Simulation summary

r²SCAN run on V_O with added S near the a-Al2O3/a-In3GaZn2O8 interface, at a depth of 0.4 Å in amorphous Al2O3 from interface 1 (remark: one site in one model; one charge is only metastable; the same calculation in HSE06 missed its lab check) finished: Fermi level above the amorphous In3GaZn2O8 VBM at which charge states +3 and +2 have equal formation energy = 0.00 eV
HISS run on Al on In's site with added H near the interface of amorphous HfO2 on amorphous In3GaZn2O8, 1.5 Å into the amorphous In3GaZn2O8 from interface 1 (remark: one site in one model; one charge is only metastable; the passivant doesn't stay bonded at the defect; its depth differs with its charge; the same calculation in HSE06 missed its lab check) finished: Fermi level above the amorphous In3GaZn2O8 VBM at which charge states +1 and 0 have equal formation energy = 6.38 eV